Simulation summary

[r²SCAN] SnCuLa3S7 in No. 173, (10-10) facet: surface energy = 0.60 J m⁻²
[r²SCAN] Ag2SiTe3 in No. 36, (110) facet: surface energy = 0.21 J m⁻²
[r2SCAN+rVV10] Ba2PI in No. 166, (10-14) facet: surface energy = 0.41 J m⁻²
[r²SCAN] Mo3La2S12 in No. 113, (201) facet (remark: perhaps lowered by a distortion): surface energy = 0.20 J m⁻²
[r²SCAN] NiFe2Mn in No. 123, (001) facet: surface energy = 2.11 J m⁻²
[r²SCAN] Pt3Zr2KAs3 in No. 156, (0001) facet: surface energy = 0.50 J m⁻²
[r2SCAN+rVV10] YLa4ON4 in No. 12, (001) facet: surface energy = 1.11 J m⁻²
[r²SCAN] V3B7 in C2/m, (001) surface: surface energy = 1.59 J m⁻²
[r²SCAN] Sn5Al3Ir8Ta8Li3 in No. 160, (0001) facet (remark: may be polar): surface energy = 2.04 J m⁻²
[r²SCAN] RhEr2Si3 in No. 70, (112) facet: surface energy = 1.43 J m⁻²
[r²SCAN] Pb3Mg3Lu2 in No. 193, (30-34) facet: surface energy = 0.77 J m⁻²
[r²SCAN] WTa2B2 in No. 127, (111) facet: surface energy = 3.71 J m⁻²
[r²SCAN] Ni6AcLa2B6C3 in No. 139, (112) facet, no spin: surface energy = 1.36 J m⁻²
[r²SCAN] Sr(HF2)2 in Fddd, (210) surface: surface energy = 0.38 J m⁻²
[r²SCAN] ZnPt2 in No. 10, (101) facet: surface energy = 1.52 J m⁻²
[r²SCAN] Al3O3N in R-3m, (11-23) surface (remark: may be polar): surface energy = 2.49 J m⁻²
[r²SCAN] Ni12Si in No. 204, (321) facet: surface energy = 2.24 J m⁻²
[r²SCAN] OsIrSbTeSeS in No. 7, (010) facet: surface energy = 0.86 J m⁻²
[r²SCAN] Al6ZnOs4Si in No. 5, (100) facet (remark: may be polar): surface energy = 2.15 J m⁻²
[r²SCAN] MgNb2Ir2Zn3 in I-42d, (213) surface (remark: may be polar): surface energy = 2.05 J m⁻²
[r2SCAN+rVV10] CaRb2CsH5 in No. 71, (001) facet: surface energy = 0.34 J m⁻²
[r²SCAN] W3Al2N6 in No. 182, (0001) facet: surface energy = 2.64 J m⁻²
[r²SCAN] ThPaN2 in P4/mmm, (210) surface: surface energy = 1.73 J m⁻²
[r²SCAN] AgCa2IO6 in No. 58, (021) facet: surface energy = 0.85 J m⁻²
[r²SCAN] Ti8Si16O47Se in No. 1, (110) facet: surface energy = 0.73 J m⁻²
[r²SCAN] AlFe2Ta4 in No. 191, (10-11) facet: surface energy = 2.71 J m⁻²
[r2SCAN+rVV10] LiCa2IBr2ClF in P-1, (001) surface: surface energy = 0.09 J m⁻²
[r²SCAN] Pd2CaNa2 in No. 139, (001) facet: surface energy = 0.15 J m⁻²
[r2SCAN+rVV10] Sn4TeSe3 in P213, (110) surface: surface energy = 0.36 J m⁻²
[r²SCAN] AlNi6Nb in No. 221, (110) facet, no spin: surface energy = 2.73 J m⁻²
[r²SCAN] Lu2IrAl3 in P63/mmc, (10-10) surface: surface energy = 1.46 J m⁻²
[r²SCAN] Al2VGe in No. 139, (112) facet: surface energy = 1.07 J m⁻²